DFT results

rev-vdW-DF2 predicts that the adsorption system AlH(N(CH$_{3}$)$_{3}$) on iridium (111) (remark: a bond is so stretched that an adsorbate may be little more than its pieces) has a closest Al(ads)–Ir(surf) contact of 2.39 angstrom, a closest H(ads)–Ir(surf) contact of 1.64 angstrom, a d_Al–N of the adsorbed species of 1.99 angstrom and a d_C–N of the adsorbed species of 1.49 angstrom.

rev-vdW-DF2 predicts that AlH(CH$_{3}$)Cl on the Al/Ir-terminated (110) surface of IrAl (remark: a bond is so stretched that an adsorbate may be little more than its pieces) has a closest Al(ads)–Ir(surf) contact of 2.49 angstrom, a shortest aluminum-aluminum bond from adsorbate to surface of 2.87 angstrom, a closest Cl(ads)–Al(surf) contact of 2.50 angstrom, a closest H(ads)–Ir(surf) contact of 1.64 angstrom, a d_Al–C of the adsorbed species of 1.96 angstrom and a d_C–H of the adsorbed species of 1.10 angstrom.